1. amorphous HfO2 with fluorine, reconstructed, recoil ejection of O from the surface, kick along the outward normal to the O atom, which has 2 O-Hf bonds to the surface and lies 2.49 Å below the highest atom, 1.19 nm² cell at 0 K, one trajectory after a recoil of 13.32 eV: r²SCAN molecular dynamics (remark: a learned potential made the glass) E_kin,⊥ of the O atom at 4.33 fs 11.83 eV, E_kin,⊥ of the O atom at 9.06 fs 9.24 eV, E_kin,⊥ of the O atom at 13.57 fs 6.73 eV, E_kin,⊥ of the O atom at 20.06 fs 4.57 eV, E_kin,⊥ of the O atom at 27.84 fs 3.28 eV, E_kin,⊥ of the O atom at 35.35 fs 2.58 eV
2. bare bixbyite Y2O3(111), recoil ejection of O from the surface, kick along the outward normal to the O atom, which has 3 O-Y bonds to the surface and is outermost, 1.94 nm² cell at 0 K, one trajectory after a recoil of 10.19 eV: r²SCAN molecular dynamics E_kin,⊥ of the O atom at 55.73 fs 1.37 eV, E_kin,⊥ of the O atom at 69.08 fs 1.20 eV